First-principles data

CoPt2NiSi4 [Pm], Pd(Ni) center, 1/4 substitution
functional: PBE
D(E) averaged from about 0.4 eV below to about 0.4 eV above E_F: 0.300 states/eV per atom

Ir2PdNi3Si3 [Amm2]
functional: PBEsol
D(E) averaged from about 0.4 eV below to about 0.4 eV above E_F: 0.468 states/eV per atom
mixing enthalpy with respect to P-62m PdNiSi and P-62m IrNiSi: -3.677 meV per atom

HfZr3V2Re6 [P3m1]
functional: PBE
D(E) averaged from about 0.4 eV below to about 0.4 eV above E_F: 0.810 states/eV per atom
mixing enthalpy with respect to P63/mmc Hf2VRe3 and P63/mmc Zr2VRe3: -0.077 meV per atom

Ca2CuAl7 [P4mm], v(Ca)^0 center (next to 16 Al), 40-atom supercell
functional: PBE+D4
D(E) averaged from about 0.4 eV below to about 0.4 eV above E_F: 0.306 states/eV per atom